First-principles data

Within DFT (PBE), Al1 K1 O2 (space group Fd3̄m) is found to have a cell parameter a of 8.076 Å, a ρ of 2.473 g/cm³ and an average nearest-neighbor distance ⟨dNN⟩ of 2.148 Å. Experiment gives it a = 7.8 Å (cubic, C9 type).